Computed values

crystal, case, method, remark, length of the breaking Ni-N bond in the transition state [Å], net atomic Bader charges summed over the adsorbate in the transition state [e], "ZPE correction to E_a,fwd [eV]"
reaction Ni(Me-amd)2* → Ni(Me-amd)* + Me-amd* on Ni/Si-terminated NiSi(111) precovered with 5.2 Cl per nm², "1.54 nm² cell, Me-amd: N,N'-dimethylacetamidinate", rev-vdW-DF2, "the saddle has no imaginary mode on a rigid slab; the surface itself rearranges; the layer rearranges into a higher form than its reference, and a lower one may exist; the search may have missed a lower arrangement of the layer", 2.72, -1.43, -0.01